Calculated properties

- tetragonal Sn2SbSe (P4mm, No. 99): r2SCAN+rVV10 EFG tensor eigenvalue Vzz for Sb -7.76 ×10²¹ V/m², antimony electric field gradient (EFG) asymmetry parameter 0.00, size of the Sb NMR quadrupolar coupling CQ 102 MHz, Sb NQR frequency ν_NQR (highest line) 30.6 MHz, EFG tensor eigenvalue Vzz for Se 1.20 ×10²¹ V/m², selenium electric field gradient (EFG) asymmetry parameter 0.00
- monoclinic BiPd4Sb (C2/m, No. 12): DFT (r2SCAN) EFG tensor eigenvalue Vzz for Bi -41.5 ×10²¹ V/m², bismuth electric field gradient (EFG) asymmetry parameter 0.35, size of the Bi NMR quadrupolar coupling CQ 423 MHz, Bi NQR frequency ν_NQR (highest line) 69.9 MHz, EFG tensor eigenvalue Vzz for Sb -7.94 ×10²¹ V/m², antimony electric field gradient (EFG) asymmetry parameter 0.01